DFT results

At the hybrid DFT (HSE06) level, a Sr_Hf-Si_Hf pair in monoclinic HfO2 [P21/c, monoclinic] (global-minimum configuration found for each charge state) (remark: not checked against measurements) shows a relaxation volume (charge -2, Fermi level at the valence band top) of 13.2 Å³, a relaxation volume (charge -2, Fermi level at the conduction band bottom) of 13.1 Å³, a slope of the formation energy with tensile biaxial strain in the (001) plane (charge -2, Fermi level at the valence band top) of -227 meV/% and a slope of the formation energy with tensile strain under uniaxial stress along [100] (charge -2, Fermi level at the valence band top) of -214 meV/%.
At the hybrid DFT (HSE06) level, the Ir_Si defect in alpha-quartz SiO2 [P3221, trigonal] (charge -2, spin 1/2, about C1 symmetry, nucleus: Ir with 4 O at 1.98 to 2.05 Å, part of the defect and with the most spin) (remark: transition-metal guests' couplings missed their lab check; much of the isotropic part may be the PAW potential's error; the PAW potential made test molecules' isotropic parts too large; the orbital term is left out, and may be large; the isotropic part lacks core polarization; in a test radical the isotropic part was over 25% off the all-electron value) shows a principal ¹⁹³Ir hyperfine value (smallest in size) of -25.7 MHz, a principal ¹⁹³Ir hyperfine value (middle in size) of -45.4 MHz and a principal ¹⁹³Ir hyperfine value (largest in size) of -106 MHz.